hexagonal As1 Pt1 Sr1(11-20) slab [P63/mmc, hexagonal], t_film = 4.3 Å | LDA | E_vac − E_F 3.7 eV
monoclinic Li1 N4 Na3 Nb1 Sc1 [Pm, monoclinic] | PET-OMat-S (machine-learned potential) | E_form -0.7 eV/atom
3R-MoSSe [R3m, rhombohedral], nanosheet, 1 layer thick | HSE06 (remark: doubtful) | electron affinity (EA) 3.4 eV
trigonal Cu1 S2 Sc1(11-20) slab [P3m1, trigonal], t_film = 3.7 Å | MACE-MPA-0 (machine-learned potential) | surface energy γ 0.4 J m⁻²